Calculations on CaNb₂O₄ (calcium niobium oxide) (space group Pbcm, no. 57) with Boltzmann equation in the hybrid HSE06 yield a κC/(κP + κC) at 300 K (phonon BTE, HSE06) of 1.43 %, a κL anisotropy (max/min) at 300 K from the HSE06 phonon BTE of 3.19, a LTC in the most thermally resistive direction at 300 K from the phonon Boltzmann equation at the HSE06 level of 11.31 W/m·K, a mode-averaged phonon linewidth normalized by frequency at 300 K with the HSE06 hybrid functional of 0.5 % and a κl,avg (HSE06, T = 300 K) of 26.48 W/m·K.